Hf3TeS5 in P31m
functional: mTASK
hole effective mass mh* harmonically averaged over directions: 0.459 m₀

trigonal BiCdCsBr6 in P312, no. 149
functional: PBEsol
remark: doubtful
hole effective mass mh* harmonically averaged over directions: 5.963 m₀

rhombohedral AgScSe2 in R-3m, no. 166
functional: PBEsol
hole effective mass mh* harmonically averaged over directions: 0.236 m₀

anticotunnite Li2O
functional: WC
remark: doubtful
hole effective mass mh* harmonically averaged over directions: 1.515 m₀

Pb5SnS3Te3 in P3m1, -2.4% uniaxial strain along [0001]
functional: GLLB-SC
remark: doubtful
hole effective mass mh* harmonically averaged over directions: 0.143 m₀

tetragonal ZnMg4SeTe4 in I-4m2, no. 119
functional: vdW-DF2
hole effective mass mh* harmonically averaged over directions: 0.402 m₀

cubic AgAlKFrCl6 in F-43m, no. 216
functional: r²SCAN
remark: doubtful
hole effective mass mh* harmonically averaged over directions: 1.193 m₀

rhombohedral MgCa4Te5 in R-3m, no. 166, P = 6 GPa
functional: PBEsol
hole effective mass mh* harmonically averaged over directions: 0.302 m₀